Calculated properties

Crystal	Symmetry	Theory	Result
Li3Cu4Se4	C2/m	r²SCAN+rVV10, for the best-conducting or the mean polarisation	energy of the lowest plasmon for the best-conducting or the mean polarisation 1.60 eV
Zn4Li10O9	P4_2/nmc	Boltzmann equation in r²SCAN	share of the lattice thermal conductivity that is tunnelling between modes at 300 K by the Boltzmann equation in r2SCAN 13 %; mean width of the phonons, as a share of their frequency, at 300 K by the Boltzmann equation in r2SCAN 2.3 %